First-principles data

At the PBEsol ΔSCF on r2SCAN+rVV10 geometries level, a C atom (in C2H6Al; bonded to 3 H and Al; one of 2 alike) of the adsorbed product of the step O-H* + AlMe3 → O-AlMe2* + CH4 on Si0.5Ge0.5(100) with all dimers as OH–Si–Ge–H, alternating in orientation along the row (coverage 0.82 per nm²) (remark: not checked against measurements; one random arrangement of the alloy; the product may have lower forms) shows a C 1s BE shift from the vapor-phase AlMe3 value for C with bonds to 3 H and Al of -0.89 eV.
At the r2SCAN+rVV10 on r2SCAN geometries level, the recoil ejection of TiO4 from the surface of (100)-oriented TiN with 8.4 × 10¹⁴ oxygen atoms/cm² added to its bare surface (kick along the outward normal to the group TiO4 as a whole with ligands that it shared with its neighbours, which has 1 Ti-N and 4 O-Ti bonds to the surface and whose Ti lies 0.25 Å below the highest atom, 0.71 nm² cell at 0 K) (remark: not checked against measurements) shows a frozen-geometry removal energy E_rem of neutral TiO4 of 22.55 eV.
According to PBEsol ΔSCF on r2SCAN geometries, a W atom (bonded to 10 W at 2.59 to 3.18 Å, 1 Si at 2.68 Å and 1 Hf at 3.34 Å; bonded to the added Si; in the electrode's outer plane) at Si on Hf's site (2.0 Å into the monoclinic HfO2(010) from the electrode's outer plane) in a stack of monoclinic HfO2(010) between W(110) electrodes with 5.6 more O per nm² (remark: atoms' shifts narrowly missed their lab check; one small model of the interface; includes a wider rearrangement of the stack) has a XPS binding-energy shift of W 4f from the same atom's defect-free value of -0.53 eV, a W 4f ΔBE, initial-state part (with defect minus without, same atom) of -0.55 eV and a final-state term of ΔEB(W 4f) relative to the same atom in the defect-free model of 0.02 eV.
According to DD-r2SCAN, a complex of an oxygen vacancy and a zinc vacancy in B4 zinc oxide (net spin 1 μB at charge +1 and 0 μB at charge 0) (remark: such values missed their lab check) has a Franck–Condon shift dFC in charge state +1, from the geometry of charge state 0 of 0.74 eV, a Huang–Rhys factor in charge state +1, starting from the geometry of charge state 0 of 24, an effective phonon energy ħΩ in charge state +1, along the +1/0 configuration coordinate of 25 meV, a Franck–Condon shift dFC in charge state 0, from the geometry of charge state +1 of 0.98 eV, a Huang–Rhys factor in charge state 0, starting from the geometry of charge state +1 of 28 and an effective phonon energy ħΩ in charge state 0, along the +1/0 configuration coordinate of 31 meV.
At the r2SCAN on HSE06 geometries level, Mo on Ti's site in rutile TiO2 in P42/mnm (charge +1, spin 1/2, about Cs symmetry, nucleus: Ti with 6 O at 1.94 to 2.01 Å, 3.6 Å from the atom with the most spin, mean of 2 alike) (remark: hardly checked against measurements for such a metal; its structure isn't quite that of the measured centre; in a test radical the isotropic part was over 25% off the all-electron value) shows a ⁴⁷Ti Fermi contact term a_iso of -4.47 MHz and a dipolar hyperfine constant T for ⁴⁷Ti (A∥ = a_iso + 2T) of -0.54 MHz.
At the r2SCAN-D4/SMD//B3LYP-D4 level, the solution-phase oxidation by HO2⁻ of the Si–Si linkage in Si(OH)3–Si(SiH3)3 (a cluster mimicking silicon, with water as solvent) (3 further explicit waters, etchant at 1 mol/L, multistep oxidation) (remark: this method missed its lab check) shows a G(reactant complex) − G(separated reactants) at 25 °C of -29.5 kJ/mol, a Gibbs free energy of the first transition state (Si-O bond formation and H transfer) relative to the separated reactants at 25 °C of 15.3 kJ/mol, a free energy of the adduct intermediate relative to the isolated reactants at 25 °C of -7.2 kJ/mol, a Gibbs free energy change from the separate reactants to transition state 2 (Si–O bond formation, Si–Si and O–O bond rupture, H transfer) at 25 °C of -20.6 kJ/mol and a Gibbs free energy of the product complex relative to the separated reactants at 25 °C of -516.9 kJ/mol.
According to r²SCAN, an H atom (of a hydroxyl; nearest O at 1.017 and 3.07 Å; its O has Zn at 1.97 Å (which has 4 O), Zn at 2.00 Å (4 O), Zn at 2.05 Å (4 O); H at 1.30 Å) at two interstitial H from a split H2 (charge 0; as one H on metal and a hydroxyl; the metals nearest to either H are Zn at 1.6 Å, Zn at 2.3 Å, Zn at 2.4 Å, Zn at 2.4 Å and Zn at 2.6 Å) in In-Zn-O in the amorphous phase (In:Zn at. ratio 1:3) (remark: such values missed their lab check, which had only other elements; a learned potential made the glass) has a ²H quadrupolar coupling constant (C_Q) of 0.173 MHz and a η (EFG) of 0.01.
At the r2SCAN ΔSCF on r2SCAN+rVV10 geometries level, a surface O atom (bonded to 2 Ga, and to Sn of the adsorbate; 1.6 Å below the adsorbate-free surface's top heavy atom) beside the adsorbed product of the step O-Sn(NMe2)3* + H2O → O-Sn(NMe2)2(OH)* + HNMe2 (earlier: Sn(NMe2)4 binds at O-H and loses NMe2 as HNMe2) on amorphous InGaZnO4 with 6.9 OH per nm² (coverage 0.86 per nm²) (remark: its lab check passed, but had no case like this; one small patch, and a learned potential made the glass; the surface is metastable, as it has a lower form; the product may have lower forms) shows an O 1s core-level binding energy (CLBE, from the surface's pre-adsorption vacuum level, aligned to one measured peak) of 535.16 eV, an O 1s binding energy shift relative to the substrate peak of 0.61 eV, an initial-state contribution to the O 1s core-level shift relative to the substrate peak of 0.20 eV and a relaxation contribution to the O 1s chemical shift with respect to the substrate peak of 0.41 eV.
According to r²SCAN, Zn2SnO4 (P4122) with 12.5% of the Zn sites occupied by W (3.1×10²¹ cm⁻³) (periodic array of neutral dopants, site beside 6 O, at the undoped r2SCAN lattice, site symmetry 2) (remark: not checked against measurements) has an average linear lattice strain if the cell were allowed to relax of 1.123 %, a c-axis lattice strain upon cell relaxation of 1.264 %, a fractional change in lattice spacing normal to c if the supercell were relaxed of 1.053 %, a ratio of linear lattice strain to dopant concentration, ε/N of 3.64 Å³ and a calculated band gap change due to dopant-induced lattice strain alone of -0.144 eV.
At the harmonic transition-state theory on rev-vdW-DF2 level, the reaction HCOOH* → CHOH* + O* on Mo(321) precovered with 3.6 N(CH3)2 per nm² (1.11 nm² cell) (remark: this method missed its lab check on clean surfaces' barriers) shows a log10 of the rate constant of the forward reaction in s⁻¹ at 200 °C of 8.4, a log10 of the rate constant of the forward reaction in s⁻¹ at 300 °C of 9.2 and a log10 of the rate constant of the forward reaction in s⁻¹ at 400 °C of 9.8.
According to r2SCAN+rVV10, a surface Ge atom (bonded to 3 Ge, and to Cl of the adsorbate; 0.6 Å below the adsorbate-free surface's top heavy atom) beside intact adsorbed AlCl3 on p(2×2) asymmetric-dimer reconstruction of clean Ge(100) (coverage 0.78 per nm²) has a shortest Ge–Ge bond length of 2.45 Å, a Ge-Ge bond length (max) of 2.58 Å and a distance from surface Ge to the bonded Cl atom of the adsorbate of 2.48 Å.
According to harmonic transition-state theory on optB88-vdW//rev-vdW-DF2, the reaction Cu(cod)* → Cu(cyclo[CCH2CH2CHCHCH2CH2CH])* + H* on Al/Cu-terminated θ-CuAl2(101) (cod: 1,5-cyclooctadiene) (remark: the same calculation in rev-vdW-DF2 missed its lab check on barriers) has a log10 of the rate constant of the forward reaction in s⁻¹ at 200 °C of 1.5, a log10 of the rate constant of the forward reaction in s⁻¹ at 300 °C of 3.4, a log10 of the rate constant of the forward reaction in s⁻¹ at 400 °C of 4.8 and a log10 of the backward rate constant in site⁻¹ s⁻¹ at 300 °C and unit coverages of 3.5.
At the TASK on r2SCAN geometries level, antimony-doped diamond (Fd-3m, 1.56% of C sites substituted, 2.8×10²¹ cm⁻³) (periodic array of neutral dopants, at the undoped r2SCAN lattice, no spin-orbit coupling) (remark: the same calculation in HSE06 missed its lab check) shows a m*e,opt of the undoped host in the RBA at matched carrier density of 0.403 m_e and a bare plasma frequency ωp of the pristine host under rigid-band n-type doping to the same carrier density of 3.08 eV.
At the rev-vdW-DF2//r2SCAN+rVV10 level, CF2 on the AlN(0001) surface with three F atoms per four top-layer Al (coverage 1.00 per nm², intact) (remark: not checked against measurements; the slab has an unscreened polarization field; at best metastable, as a reacted form is lower in r2SCAN+rVV10; a bond of the surface opens) shows an adsorption energy, defined as E(adsorbate/surface) − E(surface) − E(free adsorbate) of -1.45 eV.
According to PBEsol, the gold vacancy at the 60° dislocation with b = 1/2⟨110⟩ in cubic gold (Au) in Fm-3m (Burgers vector 1/2⟨110⟩, line along ⟨110⟩, glide plane (111), one defect per 8.7 Å of line) has a core-centre distance of the minimum-energy site of 3.5 Å and an excess Voronoi volume of its most stable site in the clean dislocation core of -1.3 %.
At the transition-state theory on r2SCAN+rVV10 level, one N2 molecule in Nb2O5 in non-crystalline form (at one cell's bottleneck, in a ring of 6 Nb and 6 O atoms, centred 1.72 Å from the nearest atom of the undisturbed glass, closest contact N to O 2.41 Å) (remark: not checked against measurements; a learned potential made the glass; uncertain by an order of magnitude or more; a real film may be far more permeable) shows a decimal logarithm of the permeability P (mol m⁻¹ s⁻¹ Pa⁻¹) of that simulation cell in the dilute-gas limit at 25 °C of -46.9, a decimal logarithm of the permeability P (mol m⁻¹ s⁻¹ Pa⁻¹) of that simulation cell in the dilute-gas limit at 200 °C of -35.3 and a decimal logarithm of the permeability P (mol m⁻¹ s⁻¹ Pa⁻¹) of that simulation cell in the dilute-gas limit at 400 °C of -29.3.
At the rev-vdW-DF2//r2SCAN+rVV10 level, the etch step *GeF2 + *O + HF(g) + H2O(g) → *GeF2-F + *O-H + H2O(g) (HF splitting its H-F bond over GeF2 and O, with H2O as the proton's relay) on rutile-type GeO2(110) bearing 5.6 terminal F/nm² and 5.6 bridging F/nm² after fluorination (at a site with one Ge that starts bonded to O at 1.84, O at 1.84, O at 1.86, O at 1.86, F at 1.92 and F at 1.92 Å, 1.07 nm² cell) (remark: not checked against measurements; other bonds change too; sensitive to the slab's thickness) shows a reaction energy from separated reactants to separated products of 1.54 eV.
According to PBE0-D3(BJ)/SMD//B3LYP-D4, H3O⁺-mediated hydrolytic rupture of the Ta–N bond of the oxidized tantalum nitride surface model TaO(OH)2-NHTaO(OH)2 in aqueous acid (3 further explicit waters, etchant at 1 mol/L, hydrolysis) (remark: this method missed its lab check; the change with temperature is unreliable; the metal has fewer neighbors than in many solids, so may react far more easily than its film; the metal may hold too few waters; ωB97M-V's barriers on metals are below measured ones; forms with a further bridge, which can be much lower, were left out) has a decadic logarithm of the Eyring–Polanyi rate per bond in s⁻¹ at 80 °C with etchant at 1 mol dm⁻³ of 6.1 and a decadic logarithm of the Eyring–Polanyi rate per bond in s⁻¹ at 160 °C with etchant at 1 mol dm⁻³ of 7.2.
At the harmonic transition-state theory on RPBE//rev-vdW-DF2 level, Al(CH3)F* → Al(CH3)* + F* on Al/Ru-terminated RuAl(110) shows a log10 of the rate constant of the forward reaction in s⁻¹ at 200 °C of 8.6, a log10 of the rate constant of the forward reaction in s⁻¹ at 300 °C of 9.6, a log10 of the rate constant of the forward reaction in s⁻¹ at 400 °C of 10.3 and a log10 of the backward rate constant in site⁻¹ s⁻¹ at 300 °C and unit coverages of 13.1.
According to r2SCAN on HSE06 geometries, a complex of a germanium-on-yttrium substitution and an yttrium vacancy in cubic yttrium oxide in Ia-3 (charge -1, spin 1/2, on the Y site with 6 O at a mean 2.28 Å and the Y site with 6 O at a mean 2.28 Å, about C1 symmetry, nucleus: Ge with 4 O at 1.76 to 1.81 Å, part of the defect, 2.85 Å from the atom with the most spin) (remark: this charge is never the stable one) has a ⁷³Ge NQCC (eQV_zz/h) of 29.1 MHz and an integrated spin magnetization in the atom's Voronoi volume of -0.004 electrons.
According to r²SCAN, cleavage through a sheet of Ge on Ru sites in the (0001) plane of Ru in P63/mmc (3.95 Ge per nm² or 1 per 4 primitive cells of the plane, neutral cell, cut between atomic planes 2.13 Å apart, with Ge on the relaxed surface after cleaving) (remark: r2SCAN probably overstates the clean faces' magnetism) has an E_vac − EF (of the face with Ge) of 4.69 eV.
At the r2SCAN+rVV10 level, a loss peak (mostly the N-H stretch of hydrogen-bonded NH bonded to two Si; the higher in wavenumber of 2 such) in the infrared difference spectrum (after less before, reacting groups only, field normal to the surface, 20 cm-1 line width) of the step N-H* + N-Hf(NH2)3* → (N)2Hf(NH2)2* + NH3 (earlier: HfCl4 binds at N-H and loses Cl as HCl, then NH3 replaces the grafted group's Cl with NH2, releasing HCl (three times)) on β-Si3N4(0001) (NH2: 6.0 nm⁻², NH: 6.0 nm⁻²) (1.5 nm² cell) (remark: not checked against measurements; the product may have lower forms) shows an IR intensity loss per cell (equivalent single line of the same peak height) of 17 km/mol.
At the r2SCAN+rVV10 level, GaN with 16.7% cation-site In doping in the layered-hexagonal (h-BN-type) phase, layers held planar (clamped to the wurtzite phase's (0001) plane at -2% biaxial strain, one quasi-random Ga40In8N48 cell) shows an effective CN of Ga of 3.1, an average bond length of Ga of 1.837 Å, an effective CN of In of 3.6, an average bond length of In of 2.067 Å, an effective CN of N of 3.0 and an average bond length of N of 1.856 Å.
According to r2SCAN+rVV10//rev-vdW-DF2, Co(tmeda)Cl2 adsorbed on Si-terminated CoSi2(111) precovered with 8.1 Cl per nm² (1.49 nm² cell, tmeda: tetramethylethylenediamine) (remark: the same calculation in rev-vdW-DF2 missed its lab check on clean surfaces; the surface itself rearranges; an adsorbed state may be short-lived; the clean surface was searched harder than the layer; it binds differently on the clean surface) has a ΔΔE_ads vs. clean surface (positive = weaker binding) of 1.38 eV.
At the LAK on r2SCAN geometries level, an O atom (bonded to 2 In and 1 Zn at 1.97 to 2.06 Å) in amorphous In-Ga-Zn oxide (In:Ga:Zn = 5:1:6) (defect-free, quenched sample 7) (remark: such values missed their lab check; a learned potential made the glass) shows an electric quadrupole coupling constant C_Q of the O-17 nucleus of 5.86 MHz.
At the r²SCAN level, tetragonal niobium trialuminide (NbAl3) in I4/mmm (D022 structure, in uniaxial strain normal to (100), lateral lattice held) shows a minimum eigenvalue of the acoustic tensor at 12% tensile strain of 47.3 GPa.
At the r²SCAN level, an O atom (bonded to 3 Ga; 3.69 Å from the defect) at interstitial H (charge -1; as H on metal; nearest metals Zn at 1.6 Å, Ga at 1.8 Å, Ga at 2.7 Å, Ga at 2.8 Å and Ga at 2.8 Å) in Ga-Zn-O in the amorphous phase (Ga:Zn at. ratio 5:1) (remark: such values missed their lab check; a learned potential made the glass; usually not the lowest form at this charge) shows an electric quadrupole coupling constant C_Q of the O-17 nucleus of 5.72 MHz and a η (EFG) of 0.70.
At the LAK on r2SCAN geometries level, an O atom (bonded to 1 In and 2 Ga at 1.84 to 2.14 Å) in amorphous In-Ga oxide (In:Ga = 1:2) (defect-free, quenched sample 6) (remark: such values missed their lab check; a learned potential made the glass) shows an electric quadrupole coupling constant C_Q of the O-17 nucleus of 6.33 MHz.
According to HSE06, a rhodium-on-titanium substitution in antiferrodistortive strontium titanate (net spin 1 μB at charge 0 and 0 μB at charge -1) (remark: the carrier changes its orbital on the way; depends on the cell's size; may include a distortion of the host itself; such barriers missed their lab check, and real ones can be far lower) has a classical electron capture barrier at charge 0 from the configuration coordinate diagram of 0.47 eV, an Eb (Marcus), electron capture, q = 0 of 0.47 eV and a Marcus barrier height for hole trapping at the defect with charge -1 of 0.06 eV.
According to rev-vdW-DF2 on r2SCAN+rVV10 geometries, the reaction Si-Si + HCl → Si-Cl + H-Si of one molecule with one Si-Si bond in glassy SiO_x at x = 1.5 (Si44O66 structural model) (at one 2.37 Å bond picked as typical, with the attacked Si bonded to 3 O and 1 Si, and the leaving Si to 2 O and 2 Si at angles of 99°, 109° and 117° to the bond) (remark: the same calculation in r2SCAN+rVV10 missed its lab check on reaction energies; the glass is a bond-switching model) has a product-state energy with the free molecule plus empty glass as the zero of energy (negative = more stable) of -0.44 eV.
According to HSE06-D3//r2SCAN+rVV10, OH on NH2-functionalized α-cristobalite SiO2(101) (4.9 NH2 per nm²) (coverage 0.61 per nm², reacted: its O on 1 Si, H2N came loose from the slab, and in the surface 1 Si-N bond opened) (remark: not checked against measurements; the surface is metastable, as it has a lower form; other products may be lower) has a reactive adsorption energy relative to the gas-phase molecule (negative = exothermic) of -1.17 eV.
According to r2SCAN+rVV10, a surface Ni atom (bonded to 9 Ni, and to C and Co of the adsorbate; 0.1 Å above the adsorbate-free surface's top heavy atom) beside the adsorbed product of the step CoCp(CO)2 → Co(C5H5)(CO)* + CO* on bare Ni(111) slab (coverage 1.20 per nm²) (remark: the product may have lower forms) has a shortest Ni–Ni bond length of 2.42 Å, a Ni-Ni bond length (max) of 2.52 Å, a distance from surface Ni to the bonded C atom of the adsorbate of 2.00 Å and a distance from surface Ni to the bonded Co atom of the adsorbate of 2.46 Å.